DFT results

[PBEsol] amorphous SiO2 with 4.1 OH per nm², band of the bend of CH bonded to two C and Ru (mixed with the C-C stretch of CH bonded to two C and Ru; the highest in wavenumber of 3 such; 2 modes per cell) at the reacting site before the step O-H* + O-Ru(EtCp)* → (O)2Ru* + EtCpH (earlier: Ru(EtCp)(dmpd) binds at O-H and loses dmpd as Hdmpd; dmpd = 2,4-dimethylpentadienyl), 1.5 nm² cell (remark: not checked against measurements; one small patch, and a learned potential made the glass; rough, from few k-points): infrared intensity per cell, sum of the two in-plane polarizations = 2.7 km/mol